Ga2 Zn1 [P4/mmm, tetragonal] by PBEsol (remark: doubtful) → density of electronic states g(E) within roughly 0.2 eV on either side of the Fermi level 0.288 states/eV per atom, Fermi velocity averaged over the Fermi surface 13.08 10⁵ m/s
In1 Mg4 Sb1 [R-3m, rhombohedral] by PBEsol → heat of formation -0.2 eV/atom